Simulation summary

Task: estimate the r2SCAN result for Y_La in LaAu (#63) (1 out of 12).
Answer: energy of substitution -0.02 eV

Task: estimate the r2SCAN+rVV10 result for a vanadium atom occupying a tungsten lattice site in ordered W0.5Mo0.5Te2 (#8) (1 out of 6) (remark: doubtful: it includes the strain energy of another functional's geometry).
Answer: energy of substitution -0.62 eV